ZrTaC2 (space group R-3m), (11-20) surface, 8.0 Å film by DFT-PBE (remark: doubtful: it includes the strain energy of another functional's geometry) => γ_surf 3.3 J/m^2
tantalum monosulfide (space group #187), (11-20)-oriented surface, 4.9 Å thick film by DFT-PBE => γ_surf 0.9 J/m^2